DFT results

- amorphous ternary oxide containing indium and zinc in a mole ratio of 5 to 1, O atom (bonded to 4 In; 3.53 Å from the defect) at interstitial H (charge +1; as a hydroxyl; nearest metals Zn at 2.4 Å, In at 2.7 Å, In at 2.8 Å, In at 3.0 Å and In at 3.5 Å): HSE06 on r2SCAN geometries (remark: such values missed their lab check; a learned potential made the glass) quadrupole coupling C_Q of ¹⁷O 3.64 MHz